Simulation summary

crystal, system, theory, remark, ground-state q_Bader(Ga) [e], "Bader charge on Ga in the core-hole state, including the charge of the hole [e]"
OH-terminated β-Ga2O3(010) with 5.8 terminal and 5.8 bridging hydroxyls per nm², surface Ga atom (bonded to 6 O; 3.2 Å below the surface's top heavy atom; one of 4 alike), r²SCAN on r²SCAN+rVV10 geometries, -, 2.00, 2.41
bare a-InGaZnO4, "surface Ga atom (bonded to 3 O, and to F of the adsorbate; 1.6 Å below the adsorbate-free surface's top heavy atom) beside reacted F2 (split into F (on Ga and Zn) and F (on Zn)), coverage 0.86 per nm²", r²SCAN on r²SCAN+rVV10 geometries, "one small patch, and a learned potential made the glass; other products may be lower", 1.91, 2.31